Q: What does ωB97M-V/SMD//B3LYP-D4 give for the reaction of F⁻(aq) with the low-k SiOCH model cluster SiF3-CH3 that breaks the Si–C bond (extra explicit waters: 2, etchant: 1 M, mechanism: associative) (remark: this method missed its lab check; no saddle was found, so a constrained structure stands in for it)?
A: The electronic energy of the first transition state relative to the separated reactants (Si-F forms) is -17.3 kJ/mol.

Q: What does ωB97M-V/SMD//B3LYP-D4 give for HF2⁻-induced Si–Si bond breaking in water at a SiHF-Si edge position of the H-passivated Si10 cage mimicking Si(100) (extra explicit waters: 3, etchant: 1 M, mechanism: associative) (remark: this method missed its lab check; no saddle was found, so a constrained structure stands in for it)?
A: The electronic energy of the first transition state relative to the separated reactants (Si-F forms) is -16.5 kJ/mol.

Task: estimate the ωB97M-V/SMD//B3LYP-D4 result for Ga-P bond oxidation in an aqueous medium with H2O2 as the oxidizing agent (GaP represented by a Ga(OH)2(H2O)-PH2 cluster) (3 additional explicit water molecules, 1 M etchant, stepwise oxidation) (remark: this method missed its lab check; probably too high, as this functional overestimates saddles with a long O-O bond; includes the metal's uptake of water; the metal may hold too few waters).
Answer: electronic energy of the first transition state relative to the separated reactants (P-O forms, O-O breaks and 2 H transfers) 53.6 kJ/mol

Task: estimate the ωB97M-V/SMD//B3LYP-D4 result for the aqueous cleavage of the Si-N bond of Si(NHSiH3)3-NH2 (a cluster model of silicon nitride) by water (helped by NH4⁺) (extra explicit waters: 3, etchant: 1 M, mechanism: associative) (remark: this method missed its lab check; the vibrations don't confirm a saddle).
Answer: electronic energy of the first transition state relative to the separated reactants (Si-O forms and H transfer) -14.4 kJ/mol